monoclinic HfO2 (P21/c), La on Hf's site next to Sn on Hf's site, charge 0, spin 1/2, about C1 symmetry, nucleus: O with 1 O at 2.14 Å and 3 Hf at 2.16 to 2.18 Å, with the most spin by r2SCAN on HSE06 geometries (remark: in a test radical the isotropic part was over 25% off the all-electron value) => a_iso(¹⁷O) -92.5 MHz, anisotropic part b of the ¹⁷O hyperfine interaction (A∥ = a_iso + 2b) -88.1 MHz